First-principles data

Q: What does GGA-PBEsol give for a Ru-on-Rh substitution in Ni$_{2}$RhNb (Pmmn) (1 in every 8 substituted)?
A: The substitution energy is 0.47 eV.

Q: What does r2SCAN+rVV10 give for a Nb-on-vanadium substitution in V$_{2}$TiSi$_{6}$ (C222) (1 in every 8 substituted) (remark: doubtful: it includes the strain energy of another functional's geometry)?
A: The substitution energy is -0.09 eV.

Q: What does r²SCAN give for a Pd-on-Rh substitution in GaRh$_{2}$Hf (P4/mmm) (1 in every 16 substituted)?
A: The substitution energy is 0.83 eV.

Task: estimate the HSE result for a B-on-Si substitution (site 1 of 2) in MoTa$_{2}$Si$_{2}$C$_{5}$ (P3m1) (1 in every 8 substituted) (remark: doubtful: it includes the strain energy of another functional's geometry).
Answer: substitution energy 2.01 eV

Q: What does HSE give for As substituting for Al in TiCu2Al (Fm-3m) (1 in 8)?
A: The substitution energy is 1.39 eV.

Q: What does r2SCAN+D3(BJ)-ATM give for a Zr-on-W substitution in monoclinic WZnO$_{4}$ (1 in every 8 substituted) (remark: doubtful: it includes the strain energy of another functional's geometry)?
A: The substitution energy is 1.52 eV.

Task: estimate the r²SCAN result for Hf substituting for Zr in ZrTaC2 (R-3m) (1 in 8).
Answer: substitution energy -0.15 eV

Q: What does r2SCAN+D3(BJ)+SOC give for a Cl-on-Se substitution in Mo$_{3}$TaS$_{7}$Se (P3m1) (1 in every 4 substituted) (remark: doubtful: it includes the strain energy of another functional's geometry)?
A: The substitution energy is 0.44 eV.